Simulation summary

We ran r2SCAN+D3(BJ) on an atomically thin sheet of NbSe$_2$Cl$_2$ in P$\bar{1}$, no. 2 (N = 2 layers) and found that its cleaving energy is 0.28 J/m2. We ran r2SCAN meta-GGA on the (010) surface of KRuPb2O6 in P21/c (6.3 Å film) and found that its ionization energy is 5.23 eV. We ran r2SCAN meta-GGA on the In$_2$AlNAs$_2$ (100) surface in I$\bar{4}$m2, no. 119 (5.9 Å thick layer) and found that its E$_{vac}$ − E$_{CBM}$ is 4.57 eV. We ran r2SCAN meta-GGA on a sulfur atom occupying a tellurium lattice site (site 3 of 4) in ordered Hg$_{0.4}$Zn$_{0.6}$Se$_{0.2}$Te$_{0.8}$ in Cm, no. 8 (substituted fraction x = 1/12) and found that its substitution energy E$_{sub}$ is -0.21 eV. We ran GW (G0W0@PBEsol) on ScIn$_4$GaN$_6$ in P3, no. 143 and found that its theoretical widest gap in the density of states around E$_F$ is 1.463 eV and its theoretical energy of the lowest unoccupied state relative to the highest occupied state is 1.463 eV. When Mg$_2$La$_3$Au$_3$Sn in Amm2, no. 38 is calculated with vdW-DF-cx, the density of states within about 0.2 eV of the Fermi energy is 0.633 states/eV per atom. When the (010) surface of Tl5BiTe4 in C2/m (9.0 Å film) is calculated with r2SCAN meta-GGA, the ionization energy is 4.48 eV. We ran r2SCAN meta-GGA on the La$_3$Al$_2$Sn$_2$ (010) surface in Immm, no. 71 (6.8 Å thick layer) and found that its ⟨d$_{NN}$⟩ is 2.923 angstrom, its film thickness t from the outermost nuclear positions is 4.584 angstrom and its shortest interatomic distance d$_{min}$ is 2.542 angstrom. When a gallium atom occupying a silicon lattice site in MgCu$_2$SiS$_4$ in Pmn2$_1$, no. 31 (substituted fraction x = 1/4) is calculated with r2SCAN meta-GGA, the substitution energy E$_{sub}$ is 0.33 eV. When In2Ga2As3Sb in Pmm2 is calculated with r2SCAN meta-GGA, the unit-cell parameter a is 4.242 angstrom, the b-axis length is 8.456 angstrom and the c lattice constant is 6.028 angstrom. When GaAl6P4As3 in Imm2 is calculated with r2SCAN+D3(BJ), the theoretical widest gap in the density of states around E$_F$ is 1.444 eV and the theoretical energy of the lowest unoccupied state relative to the highest occupied state is 1.444 eV. We ran HSE06 hybrid DFT on the AsTe$_2$ (0001) surface in P$\bar{3}$m1, no. 164 (10.9 Å thick layer) and found that its theoretical E$_g$ is 0.00 eV. When a scandium atom occupying a titanium lattice site (next to 8 Ru) in Ti$_3$Nb$_2$Ru$_6$Al in Pmm2, no. 25 (substituted fraction x = 1/6) is calculated with r2SCAN meta-GGA, the unit-cell parameter a is 3.108 angstrom, the b-axis length is 6.175 angstrom, the c lattice constant is 9.280 angstrom, the avg. dopant–NN distance (8 neighbors) is 2.710 angstrom and the volume change per atom is 1.021 %. We ran OFR2 on a carbon atom occupying a nitrogen lattice site (site 7 of 8) in Hf$_6$ZrNbN$_8$ in P3m1, no. 156 (doped with 4.17% carbon) and found that its density of states within about 0.4 eV of the Fermi energy is 0.263 states/eV per atom. When InGa3P3Sb in P3m1 is calculated with PET-OMat-S (machine-learned potential), the minimum optical phonon frequency ω$_{min}$ at the Γ point (imaginary modes negative) is 32.44 1/cm. When an atomically thin sheet of At$_2$Br in C2, no. 5 (1 monolayer) is calculated with HSE06+D3(BJ), the theoretical smallest valence-to-conduction band gap at the same k-point is 1.888 eV and the hole eff. mass (directional harmonic avg.) is 1.262 m_0.